With r²SCAN, we obtain for cubic CaLa3Fe [#221] a nearest neighbours (La–Fe) of 2.79 Å and a nearest neighbours (Ca–La) of 3.95 Å.

Calculations on orthorhombic Au2AgSn [#59] with r²SCAN yield a nearest neighbours (Au–Ag) of 2.94 Å and a nearest neighbours (Au–Sn) of 2.95 Å.

With r²SCAN+U+rVV10, we obtain for orthorhombic Na2NiBr4 [#65] a nearest neighbours (Ni–Br) of 2.59 Å and a nearest neighbours (Na–Br) of 2.87 Å.

Calculations on tetragonal K4NaCuO2S [#123] with r²SCAN+rVV10 yield a nearest neighbours (Cu–O) of 1.78 Å, a nearest neighbours (Na–O) of 2.21 Å, a nearest neighbours (K–O) of 2.65 Å and a nearest neighbours (K–S) of 3.28 Å.